Computed values

Q: What does B2GP-PLYP-D3(BJ)//ωB97X-D3(BJ) give for gaseous IrO2Cl2 (name: dichlorodioxoiridium) (remark: not checked against measurements; spin-contaminated)?
A: The adiabatic ionization energy is 9.21 eV, the VEA is 3.00 eV and the electron affinity E(optimized neutral) − E(optimized anion) is 4.82 eV.